N12 gives Na3Li2SbO5 in Cm a ΔE_mix vs. C2/m Li5SbO5 and C2/m Na5SbO5 of 34.87 meV atom⁻¹. PBEsol predicts that Na2Li3SbO5 in No. 8 has a ΔE_mix vs. C2/m Li5SbO5 and C2/m Na5SbO5 of 56.41 meV atom⁻¹.